First-principles data

Within PBEsol+DMFT, RuYPO in No. 129 (under biaxial strain of -0.5% in the (001) plane) is found to have a largest lasting moment of a d shell in the paramagnet of 0.047 μB, a largest instantaneous moment of a d shell of 1.441 μB and a mass enhancement of the quasiparticles of 1.088.
Within PBEsol+DMFT, L12 SnPd₃ in No. 221 is found to have a largest lasting moment of a d shell in the paramagnet of 0.019 μB, a largest instantaneous moment of a d shell of 0.673 μB and a mass enhancement of the quasiparticles of 1.027.
Within PBEsol+DMFT, NbWAl10 in P312 is found to have a largest lasting moment of a d shell in the paramagnet of 0.173 μB, a largest instantaneous moment of a d shell of 1.752 μB and a mass enhancement of the quasiparticles of 1.042.
Hf2Fe2Ir4CoNi3Ga4 in Fmm2 was studied in PBEsol+DMFT, where its largest lasting moment of a d shell in the paramagnet equals 2.360 μB and its largest instantaneous moment of a d shell equals 2.613 μB.
Within PBEsol+DMFT, NbVCN in No. 12 (at p = 3 GPa) is found to have a largest lasting moment of a d shell in the paramagnet of 0.183 μB, a largest instantaneous moment of a d shell of 1.772 μB and a mass enhancement of the quasiparticles of 1.245.
Co₂RhSc₃ in No. 139 (at p = 1.5 GPa) was studied in PBEsol+DMFT, where its largest lasting moment of a d shell in the paramagnet equals 0.248 μB, its largest instantaneous moment of a d shell equals 1.434 μB and its mass enhancement of the quasiparticles equals 1.447.
CoY₃Te in No. 11 (strained +4.5% in shear between [010] and [100]) was studied in PBEsol+DMFT, where its largest lasting moment of a d shell in the paramagnet equals 0.160 μB, its largest instantaneous moment of a d shell equals 1.450 μB and its mass enhancement of the quasiparticles equals 1.103.
Al₄Fe₂Mn in No. 166 was studied in PBEsol+DMFT, where its largest lasting moment of a d shell in the paramagnet equals 2.935 μB and its largest instantaneous moment of a d shell equals 3.193 μB.
V2NiRh in Cmcm (+1% uniaxial strain along [100]) was studied in PBEsol+DMFT, where its largest lasting moment of a d shell in the paramagnet equals 0.435 μB, its largest instantaneous moment of a d shell equals 1.935 μB and its mass enhancement of the quasiparticles equals 1.452.
Within PBEsol+DMFT, MnP-type PdSi in No. 62 (at p = 4.5 GPa) is found to have a largest lasting moment of a d shell in the paramagnet of 0.000 μB, a largest instantaneous moment of a d shell of 0.779 μB and a mass enhancement of the quasiparticles of 1.013.
Within PBEsol+DMFT, Ag₅CrP in No. 123 (remark: not the ground state) is found to have a largest lasting moment of a d shell in the paramagnet of 4.655 μB and a largest instantaneous moment of a d shell of 4.694 μB.
HfGa2-type Al₂Ti (under biaxial strain of -1.5% in the (001) plane) was studied in PBEsol+DMFT, where its largest lasting moment of a d shell in the paramagnet equals 0.082 μB, its largest instantaneous moment of a d shell equals 1.652 μB and its mass enhancement of the quasiparticles equals 1.141.
Ni₂PtRh₂Co₃ in No. 8 was studied in PBEsol+DMFT, where its largest lasting moment of a d shell in the paramagnet equals 1.202 μB, its largest instantaneous moment of a d shell equals 1.777 μB and its mass enhancement of the quasiparticles equals 2.482.
Within PBEsol+DMFT, AgMn2SbTe4 in I-42m (remark: not the ground state) is found to have a largest lasting moment of a d shell in the paramagnet of 4.799 μB and a largest instantaneous moment of a d shell of 4.821 μB.
MoW₃S₈ in No. 187 was studied in PBEsol+DMFT, where its largest lasting moment of a d shell in the paramagnet equals 0.056 μB and its largest instantaneous moment of a d shell equals 1.726 μB.
Al₄Ir₇CoMn₄ in No. 215 was studied in PBEsol+DMFT, where its largest lasting moment of a d shell in the paramagnet equals 3.608 μB and its largest instantaneous moment of a d shell equals 3.768 μB.